Cu substituting for Si at the (114)[1-10] symmetric tilt grain boundary in C11b WSi2, substituting for Si 1.7 Å from the boundary plane, one solute atom per 0.82 nm² / r2SCAN (remark: not checked against measurements) / energy change on moving the solute from a substitutional site in bulk WSi₂ to the segregation site -0.52 eV